* CuAu-ordered GaAlAs2 in P-4m2, W on Al's site, an ordered alloy, with the pure elements as reservoirs: rev-vdW-DF2 with HSE06 band edges (remark: not checked against measurements) formation energy with Fermi level in mid gap 3.95 eV, most stable charge with Fermi level in mid gap 1 e